We ran HSE06-D3(BJ)//r2SCAN+rVV10 on the reaction Si-H* + Hf(MeCp)2Me(OMe) → Si-Me* + HfH(MeCp)2(OMe) (Hf(MeCp)2Me(OMe) = methoxo(methyl)bis(methylcyclopentadienyl)hafnium) on 2×1-reconstructed Si(100) with both atoms of each dimer terminated by one H apiece (1.18 nm² supercell) (remark: not checked against measurements) and found that its reaction energy (from the separated reactants to the adsorbed products) is -1.04 eV, its reaction energy (from the separated reactants to the separated products) is -0.32 eV and its desorption energy of the gaseous product is 0.72 eV.